Simulation summary

Al₅P₄As in R3m was studied in GFN1-xTB (tight binding), where its softest optical mode frequency at q = 0 (negative if unstable) equals 51.12 cm^-1.

PSF₃ in Pmn2₁ was studied in HSE06+D3, where its softest optical mode frequency at q = 0 (negative if unstable) equals 31.44 cm^-1.

Bi₂ScO₄F in C2/m (on the lattice of Bi2TlO4F) was studied in GGA-PBEsol, where its softest optical mode frequency at q = 0 (negative if unstable) equals -43.15 cm^-1, its mean high-frequency relative permittivity equals 6.077 and its static refractive index n(0) averaged over directions equals 2.465.

Pd₂Ag₂Al in I4/mmm (+4.5% shear strain between [100] and [001]) was studied in EAM (force field), where its softest optical mode frequency at q = 0 (negative if unstable) equals 58.57 cm^-1.

Within AM05, alpha-PbO2-type GeO₂ in Pbcn (+5.4% shear strain between [001] and [010]) is found to have a softest optical mode frequency at q = 0 (negative if unstable) of 160.1 cm^-1.

Ca₂AsF in Pmmn was studied in PET-MAD-S 1.6 (machine-learned potential), where its softest optical mode frequency at q = 0 (negative if unstable) equals 80.28 cm^-1, its directionally averaged lattice thermal conductivity κL at 300 K equals 4.215 W/m-K and its direction-averaged lattice contribution to the thermal conductivity at 300 K with every element isotopically pure equals 4.241 W/m-K.

RbNaZn2P2 in P-3m1 was studied in GGA-PBEsol, where its softest optical mode frequency at q = 0 (negative if unstable) equals 61.50 cm^-1.

SrCd2O3 in Immm (on the lattice of SrZn2O3) was studied in r2SCAN+D4, where its softest optical mode frequency at q = 0 (negative if unstable) equals -212.2 cm^-1, its mean high-frequency relative permittivity equals 4.621 and its static refractive index n(0) averaged over directions equals 2.150.